crystal  case  method  remark  longest Sc-O bond length within the adsorbate [Å]  longest C-O bond length within the adsorbate [Å]
Sc(acac)3 adsorbed on Al/Sc-terminated Al3Sc(111) precovered with 3.4 C2H5 per nm²  2.03 nm² cell, acac: acetylacetonate  rev-vdW-DF2  the layer rearranges into a higher form than its reference, and a lower one may exist  2.24  1.50